Computed values

r²SCAN+rVV10 with HSE06 band edges predicts that Fm-3m CeO2(110) on P21/m Bi2In4S9(001) (remark: this method missed its lab check) has a conduction band lineup (CeO₂ measured from Bi₂In₄S₉) of -0.39 eV.
r²SCAN+rVV10 with HSE06 band edges gives cubic PbS(100) on top of orthorhombic BaTiO₃(100) (remark: this method missed its lab check) a conduction band lineup (PbS measured from BaTiO₃) of -0.39 eV.
r²SCAN+rVV10 gives tetragonal CuAlSe₂(110) on top of cubic SiGe(110) (remark: not checked against measurements) a conduction band lineup (CuAlSe₂ measured from SiGe) of 0.17 eV.
r²SCAN+rVV10 with HSE06 band edges predicts that Fm-3m PbS(100) on Fm-3m Tl2PtCl6(100) (remark: this method missed its lab check) has a conduction band lineup (PbS measured from Tl₂PtCl₆) of -0.04 eV.
r²SCAN+rVV10 with HSE06 band edges gives cubic Sc₂O₃(110) on top of cubic CsPbF₃(110) (remark: this method missed its lab check) a conduction band lineup (Sc₂O₃ measured from CsPbF₃) of 1.49 eV.
r²SCAN+rVV10 with HSE06 band edges gives cubic Ca₃SnO(110) on top of α-BiNbO₄(110) (remark: this method missed its lab check) a conduction band lineup (Ca₃SnO measured from BiNbO₄) of -0.61 eV.
r²SCAN+rVV10 with HSE06 band edges gives rhombohedral GeSb₂Te₄(0001) on top of hexagonal Al₅C₃N(0001) (remark: this method missed its lab check) a conduction band lineup (GeSb₂Te₄ measured from Al₅C₃N) of -1.61 eV.
HSE06 predicts that tetragonal CuGaS₂(110) on top of cubic Si(110) (remark: not checked against measurements) has a conduction band lineup (CuGaS₂ measured from Si) of 0.38 eV.
r²SCAN+rVV10 with HSE06 band edges predicts that cubic PbS(111) on top of enargite Cu₃AsS₄(010) (remark: this method missed its lab check) has a conduction band lineup (PbS measured from Cu₃AsS₄) of 0.25 eV.
r²SCAN+rVV10 with HSE06 band edges predicts that cubic Rb₂S(110) on top of tetragonal BiOF(001) (remark: this method missed its lab check) has a conduction band lineup (Rb₂S measured from BiOF) of 0.57 eV.
r²SCAN+rVV10 with HSE06 band edges gives tetragonal BiOF(001) on top of kesterite Cu₂ZnGeTe₄(001) (remark: this method missed its lab check) a conduction band lineup (BiOF measured from Cu₂ZnGeTe₄) of 0.87 eV.
r²SCAN+rVV10 with HSE06 band edges predicts that cubic PbS(100) on top of cubic Sc₂O₃(100) (remark: this method missed its lab check) has a conduction band lineup (PbS measured from Sc₂O₃) of -2.48 eV.
r²SCAN+rVV10 with HSE06 band edges gives P-3m1 La2O3(0001) on I-43d Bi4Si3O12(110) (remark: this method missed its lab check) a conduction band lineup (La₂O₃ measured from Bi₄Si₃O₁₂) of 0.87 eV.
r²SCAN+rVV10 with HSE06 band edges gives rhombohedral TlBiS₂(0001) on top of hexagonal WS₂(0001) (remark: this method missed its lab check) a conduction band lineup (TlBiS₂ measured from WS₂) of -0.29 eV.
r²SCAN+rVV10 with HSE06 band edges gives tetragonal AgAlSe₂(101) on top of tetragonal Bi₂O₂Se(112) a conduction band lineup (AgAlSe₂ measured from Bi₂O₂Se) of 1.48 eV.
r²SCAN+rVV10 with HSE06 band edges predicts that orthorhombic Sr₂Nb₂O₇(010) on top of tetragonal Pb₂ZrTiO₆(110) [perovskite (100)] (remark: this method missed its lab check) has a conduction band lineup (Sr₂Nb₂O₇ measured from Pb₂ZrTiO₆) of -0.85 eV.
r²SCAN+rVV10 with HSE06 band edges gives P21/c Bi2O3(10-1) on I4/mmm Sr2TiO4(001) a conduction band lineup (Bi₂O₃ measured from Sr₂TiO₄) of 0.25 eV.
r²SCAN+rVV10 with HSE06 band edges gives orthorhombic TlI(111) on top of tetragonal BaTiO₃(110) (remark: this method missed its lab check) a conduction band lineup (TlI measured from BaTiO₃) of 0.31 eV.
r²SCAN+rVV10 with HSE06 band edges gives monoclinic Bi₂O₃(101̄) on top of rhombohedral Ge₄As₂Te₇(0001) (remark: this method missed its lab check) a conduction band lineup (Bi₂O₃ measured from Ge₄As₂Te₇) of 1.65 eV.
r²SCAN+rVV10 with HSE06 band edges gives F-43m BN(100) on I4mm Pb2ZrTiO6(110) [perovskite (100)] (remark: this method missed its lab check) a conduction band lineup (BN measured from Pb₂ZrTiO₆) of 3.56 eV.
r²SCAN+rVV10 with HSE06 band edges predicts that P-3m1 ThCu2P2(0001) on Pnma PbBr2(001) (remark: this method missed its lab check) has a conduction band lineup (ThCu₂P₂ measured from PbBr₂) of -0.51 eV.
r²SCAN+rVV10 with HSE06 band edges gives emplectite BiCuS₂(100) on top of trigonal Te(101̄0) (remark: this method missed its lab check) a conduction band lineup (BiCuS₂ measured from Te) of 0.40 eV.
r²SCAN+rVV10 with HSE06 band edges gives sillenite Bi₁₂SiO₂₀(100) on top of tetragonal Sr₄As₂O(001) (remark: this method missed its lab check) a conduction band lineup (Bi₁₂SiO₂₀ measured from Sr₄As₂O) of -1.29 eV.
r²SCAN+rVV10 with HSE06 band edges predicts that R-3m GeSb2Te4(0001) on P63/mmc MoTe2(0001) (remark: this method missed its lab check) has a conduction band lineup (GeSb₂Te₄ measured from MoTe₂) of -0.33 eV.
r²SCAN+rVV10 with HSE06 band edges gives β-PbF₂(111) on top of orthorhombic Ba₂ZnAs₂(010) (remark: this method missed its lab check) a conduction band lineup (PbF₂ measured from Ba₂ZnAs₂) of 0.74 eV.
r²SCAN+rVV10 with HSE06 band edges predicts that cubic PbSe(111) on top of orthorhombic Li₂PdO₂(001) (remark: this method missed its lab check) has a conduction band lineup (PbSe measured from Li₂PdO₂) of -1.67 eV.
r²SCAN+rVV10 with HSE06 band edges predicts that Fm-3m PbSe(110) on Pm-3m LaAlO3(110) (remark: this method missed its lab check) has a conduction band lineup (PbSe measured from LaAlO₃) of -2.12 eV.
r²SCAN+rVV10 with HSE06 band edges predicts that orthorhombic InGaN₂(010) [wurtzite (10-10)] on top of orthorhombic BiVO₄(010) (remark: this method missed its lab check) has a conduction band lineup (InGaN₂ measured from BiVO₄) of -0.11 eV.
r²SCAN+rVV10 with HSE06 band edges gives perovskite LaLuO₃(001) on top of cubic PbS(110) (remark: this method missed its lab check) a conduction band lineup (LaLuO₃ measured from PbS) of 4.20 eV.
r²SCAN+rVV10 with HSE06 band edges predicts that cubic La₂Hf₂O₇(110) on top of cubic PbS(110) (remark: this method missed its lab check) has a conduction band lineup (La₂Hf₂O₇ measured from PbS) of 3.49 eV.
r²SCAN+rVV10 with HSE06 band edges predicts that SiO₂(001) (P4₁2₁2) on top of β-PbF₂(111) (remark: this method missed its lab check) has a conduction band lineup (SiO₂ measured from PbF₂) of 1.00 eV.
r²SCAN+rVV10 with HSE06 band edges predicts that rhombohedral GaF₃(101̄4) on top of cubic PbTe(100) (remark: this method missed its lab check) has a conduction band lineup (GaF₃ measured from PbTe) of -0.58 eV.